Computed values

According to PBEsol+DMFT, rhombohedral Cu3PdNi2P6 (space group #148) has a largest lasting moment of a d shell in the paramagnet of 0.034 μB, a largest instantaneous moment of a d shell of 1.013 μB and a mass enhancement of the quasiparticles of 1.042.
According to PBEsol+DMFT, monoclinic Ga3CuIn2O6 (space group #12) ((001) biaxial strain, ε = -3%) has a largest lasting moment of a d shell in the paramagnet of 0.014 μB, a largest instantaneous moment of a d shell of 0.308 μB and a mass enhancement of the quasiparticles of 1.001.
According to PBEsol+DMFT, tetragonal MoNbTiSi (space group #99) has a largest lasting moment of a d shell in the paramagnet of 0.139 μB, a largest instantaneous moment of a d shell of 1.729 μB and a mass enhancement of the quasiparticles of 1.119.
At the PBEsol+DMFT level, orthorhombic PtRhTi (space group #44) shows a largest lasting moment of a d shell in the paramagnet of 0.129 μB, a largest instantaneous moment of a d shell of 1.552 μB and a mass enhancement of the quasiparticles of 1.127.
At the PBEsol+DMFT level, monoclinic Cu2PtRhTe8 (space group #12) shows a largest lasting moment of a d shell in the paramagnet of 0.041 μB, a largest instantaneous moment of a d shell of 1.142 μB and a mass enhancement of the quasiparticles of 1.009.
At the PBEsol+DMFT level, tetragonal Cu4Ti3 (space group #139) (+0.5% uniaxial strain parallel to [001]) shows a largest lasting moment of a d shell in the paramagnet of 0.373 μB, a largest instantaneous moment of a d shell of 1.698 μB and a mass enhancement of the quasiparticles of 1.325.
At the PBEsol+DMFT level, rhombohedral PtNiF6 (space group #148) ((10-10) biaxial strain, ε = +0.75%) shows a largest lasting moment of a d shell in the paramagnet of 1.917 μB and a largest instantaneous moment of a d shell of 1.941 μB.
At the PBEsol+DMFT level, orthorhombic CoScC2 (space group #38) shows a largest lasting moment of a d shell in the paramagnet of 0.131 μB, a largest instantaneous moment of a d shell of 1.418 μB and a mass enhancement of the quasiparticles of 1.262.
At the PBEsol+DMFT level, orthorhombic CuNiRhZr (space group #47) (+3% uniaxial strain parallel to [001]) shows a largest lasting moment of a d shell in the paramagnet of 0.028 μB, a largest instantaneous moment of a d shell of 1.179 μB and a mass enhancement of the quasiparticles of 1.060.
According to PBEsol+DMFT, trigonal RuHf2 (space group #164) has a largest lasting moment of a d shell in the paramagnet of 0.011 μB, a largest instantaneous moment of a d shell of 1.499 μB and a mass enhancement of the quasiparticles of 1.020.
At the PBEsol+DMFT level, hexagonal Ti2Hf (space group #191) (in the HfZr2 lattice) shows a largest lasting moment of a d shell in the paramagnet of 0.262 μB, a largest instantaneous moment of a d shell of 1.708 μB and a mass enhancement of the quasiparticles of 1.268.
At the PBEsol+DMFT level, hexagonal IrRu2 (space group #187) shows a largest lasting moment of a d shell in the paramagnet of 0.110 μB, a largest instantaneous moment of a d shell of 1.585 μB and a mass enhancement of the quasiparticles of 1.124.
At the PBEsol+DMFT level, orthorhombic VTaGe (space group #69) shows a largest lasting moment of a d shell in the paramagnet of 0.355 μB, a largest instantaneous moment of a d shell of 1.930 μB and a mass enhancement of the quasiparticles of 1.245.
According to PBEsol+DMFT, rhombohedral Rh3La2Ge (space group #166) has a largest lasting moment of a d shell in the paramagnet of 0.039 μB, a largest instantaneous moment of a d shell of 1.204 μB and a mass enhancement of the quasiparticles of 1.062.
At the PBEsol+DMFT level, orthorhombic Ni2SrSi2N (space group #69) shows a largest lasting moment of a d shell in the paramagnet of 0.060 μB, a largest instantaneous moment of a d shell of 0.973 μB and a mass enhancement of the quasiparticles of 1.165.
According to PBEsol+DMFT, cubic BiRh4Mn4Sb3 (space group #215) has a largest lasting moment of a d shell in the paramagnet of 3.838 μB and a largest instantaneous moment of a d shell of 3.951 μB.
According to PBEsol+DMFT, MoSi2-type Ti2Zn (space group I4/mmm) has a largest lasting moment of a d shell in the paramagnet of 0.142 μB, a largest instantaneous moment of a d shell of 1.697 μB and a mass enhancement of the quasiparticles of 1.186.
According to PBEsol+DMFT, CdI2-type vanadium diiodide (space group #164) (-3% uniaxial strain parallel to [1-100]) has a largest lasting moment of a d shell in the paramagnet of 3.022 μB and a largest instantaneous moment of a d shell of 3.117 μB.
According to PBEsol+DMFT, Mn3HgTe4 (space group P1) (-1.5% uniaxial strain along [010]) has a largest lasting moment of a d shell in the paramagnet of 4.806 μB and a largest instantaneous moment of a d shell of 4.827 μB.
At the PBEsol+DMFT level, hexagonal CoSiN2 (space group #194) (in the CoCN2 lattice) shows a largest lasting moment of a d shell in the paramagnet of 0.077 μB, a largest instantaneous moment of a d shell of 1.294 μB and a mass enhancement of the quasiparticles of 1.107.
At the PBEsol+DMFT level, monoclinic Ga3InCo2Fe (space group #12) shows a largest lasting moment of a d shell in the paramagnet of 0.564 μB, a largest instantaneous moment of a d shell of 1.848 μB and a mass enhancement of the quasiparticles of 1.666.
According to PBEsol+DMFT, cubic PtCo3Si8 (space group #221) has a largest lasting moment of a d shell in the paramagnet of 0.048 μB, a largest instantaneous moment of a d shell of 1.272 μB and a mass enhancement of the quasiparticles of 1.084.
According to PBEsol+DMFT, Co4Zn (space group I4/m) (at 16 GPa) has a largest lasting moment of a d shell in the paramagnet of 0.621 μB, a largest instantaneous moment of a d shell of 1.530 μB and a mass enhancement of the quasiparticles of 2.037.
At the PBEsol+DMFT level, tetragonal Au4Nb (space group #87) shows a largest lasting moment of a d shell in the paramagnet of 0.473 μB, a largest instantaneous moment of a d shell of 1.846 μB and a mass enhancement of the quasiparticles of 1.244.
According to PBEsol+DMFT, trigonal MoHfS3Te (space group #156) (at p = 2 GPa) has a largest lasting moment of a d shell in the paramagnet of 0.064 μB, a largest instantaneous moment of a d shell of 1.746 μB and a mass enhancement of the quasiparticles of 1.020.
At the PBEsol+DMFT level, tetragonal AuTi2 (space group #139) shows a largest lasting moment of a d shell in the paramagnet of 0.092 μB, a largest instantaneous moment of a d shell of 1.663 μB and a mass enhancement of the quasiparticles of 1.166.
At the PBEsol+DMFT level, trigonal Sn2Ni2ScLa (space group #164) shows a largest lasting moment of a d shell in the paramagnet of 0.055 μB, a largest instantaneous moment of a d shell of 0.988 μB and a mass enhancement of the quasiparticles of 1.186.
According to PBEsol+DMFT, Ni2As (space group Fm-3m) has a largest lasting moment of a d shell in the paramagnet of 0.089 μB, a largest instantaneous moment of a d shell of 1.002 μB and a mass enhancement of the quasiparticles of 1.402.
According to PBEsol+DMFT, hexagonal ZnV4GeC2 (space group #187) has a largest lasting moment of a d shell in the paramagnet of 0.163 μB, a largest instantaneous moment of a d shell of 1.818 μB and a mass enhancement of the quasiparticles of 1.219.
At the PBEsol+DMFT level, tetragonal W3Nb (space group #123) shows a largest lasting moment of a d shell in the paramagnet of 0.000 μB, a largest instantaneous moment of a d shell of 1.695 μB and a mass enhancement of the quasiparticles of 1.016.
At the PBEsol+DMFT level, CoPtF6 (space group R-3) (-1.6% biaxial strain in the (10-10) plane) shows a largest lasting moment of a d shell in the paramagnet of 2.915 μB and a largest instantaneous moment of a d shell of 2.932 μB.
At the PBEsol+DMFT level, rhombohedral titanium monofluoride (TiF) (space group #166) (at p = 1.5 GPa) shows a largest lasting moment of a d shell in the paramagnet of 0.084 μB, a largest instantaneous moment of a d shell of 1.551 μB and a mass enhancement of the quasiparticles of 1.245.